## C2H4* + O* → CH2CH* + OH* on Rh(211)
optB88-vdW//rev-vdW-DF2 results
remark: the same calculation in rev-vdW-DF2 missed its lab check
activation barrier with respect to the separately adsorbed reactants: 1.29 eV

## the reaction WOF* → WF* + O* on W(110)
harmonic transition-state theory on rev-vdW-DF2 results
remark: this method missed its lab check on barriers
log₁₀ of the forward rate constant k_f (s⁻¹) at 200 °C: 4.2
log₁₀ of the forward rate constant k_f (s⁻¹) at 300 °C: 5.8
log₁₀ of the forward rate constant k_f (s⁻¹) at 400 °C: 6.9
log10 of the reverse rate constant in s⁻¹ at 300 °C, per site at unit coverages: 4.4

## cyclo[CH2CH2CH2CH2CH] adsorbed on Al/Rh-terminated RhAl(110)
r2SCAN+rVV10//rev-vdW-DF2 results
remark: the same calculation in rev-vdW-DF2 missed its lab check
formation energy with CH4(g) and H2(g) as reference states: 4.22 eV

## L12 PdCu3, r2SCAN-relaxed structure
LAK + Boltzmann transport with a constant mean free path results
remark: the same calculation in r2SCAN missed its lab check
effective carrier density derived from the magnitude of the averaged Hall coefficient at 295 K: 11.3 ×10²² cm⁻³
Hall mobility μ_H at 295 K per nanometer of mean free path: 0.685 cm² V⁻¹ s⁻¹

## the gas-phase ligand exchange MoOCl3 + SiH2I2 → MoOCl2I + SiH2ClI
PW6B95-D3(BJ)//ωB97X-D3(BJ) results
remark: not checked against measurements
heat of reaction ΔH at 298 K: -25.4 kJ/mol

## Si(111) with every top Si atom bearing a single H, etch step (*Si)SiF3 + F(g) → *Si• + SiF4(g) (F• breaking the last Si-Si back bond; once the site has reacted with 2 HF), periodic surface cell, 1.15 nm² in area
HSE06-D3(BJ)//r2SCAN+rVV10 results
remark: not checked against measurements; its electronic state is in doubt
reaction energy from the separated reactants to the adsorbed products, before desorption: -4.61 eV
reaction energy of the product desorption step: 0.23 eV

## β-Si3N4 (space group #176), substitutional antimony on the silicon site (SbSi), relaxed off-site Sb, interstitial–vacancy-like configuration, defect charge -1
r²SCAN results
interatomic distance between Sb and the closest of the nitrogen atoms neighboring it or its unrelaxed position: 2.04 angstrom
longitudinal spring constant between antimony and its nearest nitrogen atom among the neighbors of its relaxed and initial positions: 12.4 eV/Å²
Sb–N distance for the 2nd to 3rd nearest N atoms among the neighbors of Sb and of its initial site: 2.07 angstrom
spring constant for stretching between antimony and each of the 2nd through 3rd closest nitrogen atoms adjacent to it or to its initial position: 11.3 eV/Å²
Sb–N distance (4th nearest N among the neighbors of Sb and of its original site): 3.49 angstrom
stretching constant k(Sb–N) for the 4th nearest N among atoms neighboring Sb or its starting site: -1.0 eV/Å²

## gas-phase reaction [ScEt3]2 → 2 ScEt3
a collision-limit estimate on CCSD(T)//PBE0-D3(BJ) results
remark: not checked against measurements
log10 of the upper limit to the high-pressure-limit rate constant (s⁻¹) at 200 °C: -3.6
log10 of the upper limit to the high-pressure-limit rate constant (s⁻¹) at 300 °C: 0.5
log10 of the upper limit to the high-pressure-limit rate constant (s⁻¹) at 400 °C: 3.3

## CdSe (space group #186), slip by 1/3[-12-10] on (10-10), slip between the closely spaced atomic planes, d = 1.25 Å
PBEsol on r2SCAN geometries results
remark: not checked against measurements
unstable stacking-fault energy, relaxed only along the normal: 908 mJ/m²

## EI fragmentation MoO2Cl2(AsH3) + e⁻ → [AsH3]⁺ + MoO2Cl2 + 2e⁻ (gas phase)
PBE0-D3(BJ)//ωB97X-D3(BJ) results
remark: not checked against measurements
E_th (thermochemical, 0 K): 9.79 eV

## ordered Hf0.5Zr0.5O2 (space group #7), substitutional copper on the hafnium site (CuHf), overall spin moment 4 μB when the defect charge is +1, 3 μB when it is 0
r²SCAN results
remark: one charge is never the lowest (negative U); the same atoms are lower as another defect; the spin is unsure; one charge would lose its carrier to a band; such values missed their lab check
energy of the effective phonon mode at charge +1, 1D configuration coordinate for the +1/0 transition: 20 meV
Franck–Condon relaxation energy in charge state 0 after a vertical transition from charge state +1: 0.62 eV
S (q = 0, from the q = +1 geometry): 16
energy of the effective phonon mode at charge 0, 1D configuration coordinate for the +1/0 transition: 27 meV
emission bandwidth at 0 K for electron capture by a center of charge +1: 0.43 eV

## antipolar orthorhombic (Pbca) ZrO2 with Ga on 6.25% of the cation sites, Sc on 6.25% of the cation sites and compensating vacancies on 3.12% of the O sites, stress-free, one quasi-random Zr28Ga2Sc2O62 cell
HSE06 on r2SCAN+rVV10 geometries results
remark: not checked against measurements
calculated band gap (counting any defect levels): 5.21 eV

## solid Rh2(C14H18)(CO)4 (C14H18 has SMILES CC1=C(C)C2=C(C)C(C)=C(C)C2=C1C), molecular crystal, SG P21/c, 4 f.u./primitive cell
rev-vdW-DF2 results
mean bond length ⟨d(Rh–C)⟩: 2.201 angstrom
mean bridged Rh-Rh distance: 2.930 Å
closest approach of oxygen and hydrogen atoms in different molecules: 2.41 angstrom
closest approach of carbon and hydrogen atoms in different molecules: 2.73 angstrom
closest approach of oxygen and carbon atoms in different molecules: 3.05 angstrom
closest approach of rhodium and carbon atoms in different molecules: 4.02 angstrom

## SiH4 on amorphous InGaZnO4 with 6.9 OH/nm², associative (non-dissociative) adsorption at 0.86 nm⁻²
RPA+rSE@PBEsol//r2SCAN+rVV10 results
remark: not checked against measurements; one small patch, and a learned potential made the glass; the surface is metastable, as it has a lower form
adsorption energy, negative when adsorption is favourable: -0.36 eV

## zinc-blende BP (space group F-43m), F on P's site, charge +1, 1 unpaired electron, F relaxed off the site, no free-carrier scattering, 1e20 defects/cm³
HSE06 (partly with r2SCAN force constants) + T-matrix and Boltzmann transport results
remark: the same calculation in r2SCAN missed its lab check on dopants that give free carriers; leaves out scattering by the defect's spin or reorientation; from a small supercell, whose images affect the defect strongly
κ_lat(200 K): 208 W/(m·K)
κ_lat(400 K): 107 W/(m·K)
κ_lat(600 K): 80.4 W/(m·K)

## amorphous SiO2 surface with an OH density of 4.1 nm⁻², reaction O-H* + Hf(MeCp)2Me(OMe) → O-Hf(MeCp)2(OMe)* + CH4 (Hf(MeCp)2Me(OMe) = methoxo(methyl)bis(methylcyclopentadienyl)hafnium) at a full inhibitor layer of (dimethylamino)trimethylsilane (bound by SiMe3(NMe2) + H* → SiC3H9* + C2H7N; 2.8 per nm²), lateral cell area 1.45 nm², under 10 Pa of gas
transition-state theory on rev-vdW-DF2//r2SCAN+rVV10 results
remark: not checked against measurements; a structure isn't fully relaxed; from a constrained structure, not a true saddle; one patch of a glass that a learned potential made; the final products' energy is unknown; the slab has a lower form; with estimated vibrations
log10 of the site-normalized net reaction rate in s⁻¹ at 150 °C, with competing channels neglected: -40.2
log10 of the site-normalized net reaction rate in s⁻¹ at 250 °C, with competing channels neglected: -33.3
log10 of the site-normalized net reaction rate in s⁻¹ at 350 °C, with competing channels neglected: -28.5

## the reaction C2H5* → C2H4* + H* on Si/Ti-terminated Ti5Si3(0001)
optB88-vdW//rev-vdW-DF2 results
remark: not checked against measurements; the program warned about an electronic state
energy change of the surface reaction, each species adsorbed on its own: -0.70 eV

## monoclinic ZrO2 (space group #14), carbon in an interstitial position (C_i), charge +3, spin 1/2, about C1 symmetry, nucleus: C with 3 O at 1.35 to 1.39 Å and 3 Zr at 2.65 to 2.76 Å, part of the defect and with the most spin
r2SCAN on HSE06 geometries results
remark: this charge is never the stable one; in a test radical the isotropic part was over 25% off the all-electron value
isotropic ¹³C hyperfine coupling constant: 483 MHz
dipolar part of the ¹³C hyperfine interaction, (A∥ − A_iso)/2: 63.5 MHz

## amorphous InGaZnO_x (In/Ga/Zn molar ratio 2/1/1), O atom (bonded to 2 In and 1 Ga; 3.98 Å from the defect) at interstitial H (charge -1; as a hydroxyl; nearest metals Ga at 2.4 Å, Zn at 2.5 Å, In at 2.6 Å, Zn at 2.7 Å and Ga at 3.1 Å)
r²SCAN results
remark: not checked against measurements; a learned potential made the glass; metals trap two of the electrons, and in HSE06 such forms are almost never as stable as charge +1; includes a lasting rearrangement of the glass; without the cell's charged background, about 0.2 eV higher per unit of positive charge; with the core hole its sign may differ
initial-state oxygen 1s core-electron binding energy minus its mean value in the film without defects: -0.15 eV
defect-induced initial-state shift in the O 1s binding energy of the same atom: 0.05 eV

## O2 adsorbed on Ru(0001) precovered with 2.0 tmm per nm², 1.02 nm² cell, tmm: trimethylenemethane
rev-vdW-DF2 results
remark: this method missed its lab check on clean surfaces; an adsorbed state may be short-lived; it may split as it lands
surface binding energy of the adsorbate, E_b (negative if bound): -2.42 eV

## oxygen atom at a regular site near the amorphous HfO2/amorphous InGaZn4O7 interface, 2.9 Å into the amorphous InGaZn4O7 from interface 2, total charge +1, reaction: O-H → H on another O, sought towards the channel's middle
HSE06 + transition-state theory with a kT/h prefactor results
remark: one path at one site in one model; the reactants have a lower arrangement; not checked against measurements
base-10 logarithm of the zero-point-corrected forward rate in s⁻¹ at 125 °C: 10.1
base-10 logarithm of the zero-point-corrected forward rate in s⁻¹ at 400 °C: 11.5

## amorphous Ga-Zn oxide (Ga:Zn = 1:2), Zn atom (bonded to 5 O; 2.59 Å from the defect) at an O vacancy (charge +2; the missing O was bonded to 4 Zn; nearest metals Zn at 2.2 Å, Zn at 2.6 Å, Zn at 3.0 Å, Ga at 3.1 Å and Zn at 3.2 Å)
LAK on r2SCAN geometries results
remark: such values missed their lab check; a learned potential made the glass
⁶⁷Zn NMR quadrupolar coupling parameter C_Q: 23.9 MHz

## amorphous InGaZnO_x (In/Ga/Zn molar ratio 5/1/6), O atom (bonded to 2 In and 2 Zn; 3.47 Å from the defect) at an O vacancy holding two H (charge +2; as one H on metal and a hydroxyl; the missing O was bonded to 1 In, 1 Ga and 1 Zn; nearest metals Zn at 1.7 Å, Ga at 2.0 Å, In at 2.8 Å, Zn at 3.3 Å and Zn at 3.3 Å)
r²SCAN results
remark: such values missed their lab check; a learned potential made the glass
¹⁷O quadrupole coupling C_Q (eQV_zz/h): 2.62 MHz
asymmetry η_Q of the quadrupole coupling tensor: 0.62

## reaction Ni(tmeda)Cl* → Ni(tmeda)* + Cl* on Si-terminated NiSi2(111), tmeda: tetramethylethylenediamine
harmonic transition-state theory on r2SCAN+rVV10//rev-vdW-DF2 results
remark: the same calculation in rev-vdW-DF2 missed its lab check on barriers; the barrier may be far too high, as the path may not begin at the reactant's lowest pose
log₁₀ of the forward rate constant k_f (s⁻¹) at 200 °C: 8.2
log₁₀ of the forward rate constant k_f (s⁻¹) at 300 °C: 9.2
log₁₀ of the forward rate constant k_f (s⁻¹) at 400 °C: 9.9
log10 of the reverse rate constant in s⁻¹ at 300 °C, per site at unit coverages: 4.1